Computed values

LiNbSe3 (R3c, rhombohedral) | DFT-PBE | ΔHf -0.76 eV/atom
Pb2HfNbO6 (I4mm, tetragonal) | DFT-PBEsol | atomic volume 13.6 Å3/atom
ReO3-type tungstia, -0.5% equibiaxial strain in (001) | DFT-PBEsol | ρ_calc 7.075 g/cm³ | nearest-neighbor distance averaged over all atoms 1.894 angstrom | shortest bond length from W to its first coordination sphere 1.891 angstrom | maximum first-shell bond length around tungsten 1.902 angstrom | ε⊥ (normal to the (001) plane) 0.072 %; vs observed: unstrained WO3 (P21/c): density 7.16 g/cm³
HfMoN2 (P-6, hexagonal) | SevenNet-l3i5 (machine-learned potential) | atomic volume 11.6 Å3/atom
NiSb2Te4, sheet, in-plane strain: +3%, biaxial | DFT-PBE | nearest-neighbor distance averaged over all atoms 2.894 angstrom | vertical height h between the lowest and highest atoms 10.16 angstrom | shortest bond length from Sb to its first coordination sphere 2.995 angstrom | maximum first-shell bond length around antimony 3.217 angstrom
LaScO3 (lanthanum scandium oxide) (P3m1, trigonal), pressurized to 3 GPa | DFT (r2SCAN) (remark: doubtful) | hole eff. mass (directional harmonic avg.) 2.056 m_e
ScIn2AlO6 (R3, rhombohedral), pressurized to 10 GPa | PET-OMat-S (machine-learned potential) | atomic volume 11.1 Å3/atom
TaZrCN (P4/mmm, tetragonal) | DFT-PBEsol | atomic volume 11.4 Å3/atom